DFT results

According to PET-MAD-S 1.6+D3(BJ) (machine-learned potential), ordered AlP0.2Sb0.8 [R3m, rhombohedral] (under biaxial strain of +1% in the (0001) plane) has an energy relative to the unstrained cell of 2.099 meV/atom and a mean in-plane stress, positive in tension of 1.193 GPa.
According to GGA-PBEsol, Nb2GaC (niobium gallium carbide) [R-3m, rhombohedral] has an energy of formation of -0.6 eV/atom.
According to GGA-PBEsol, a two-dimensional crystal of Ga4TeSeS2 (uniaxial Δa/a0 = +0.75%, with a the shortest lattice vector) (remark: doubtful) has an ionization energy of 5.7 eV.
According to HSE, CuAlTe2 (copper aluminium ditelluride) [I-42d, tetragonal] (under biaxial strain of -1.5% in the (001) plane) has a calculated band gap of 2.3 eV. When unstrained CuAlTe2 (I-42d) is measured, the band gap is 2.06 eV (approximate).